Calculations on K3BiO4 (No. 2) with DD-RSH-CAM yield a calculated largest energy gap near the Fermi level of 5.026 eV and a calculated energy separation between the highest filled and lowest empty states of 5.026 eV. With MACE-MPA-0 (machine-learned potential), we obtain for Ta2Mn (I4/mmm) a volume per atom of 15.6 Å³/atom.